First-principles data

compound & method & remark & result \\
\hline
isolated Co adatom on one Au layer pseudomorphic with Ru(0001) & PBEsol & not checked against measurements; the added element's arrangement is assumed & activation energy for adatom hopping along the easiest direction 0.101 eV \\
isolated Cu adatom on one Ag layer pseudomorphic with Mo(110) & RPBE & not checked against measurements; the clean slab's structure differs between functionals; the added element's arrangement is assumed & activation energy for adatom hopping along the easiest direction 0.224 eV; exchange diffusion barrier with a surface atom 0.520 eV \\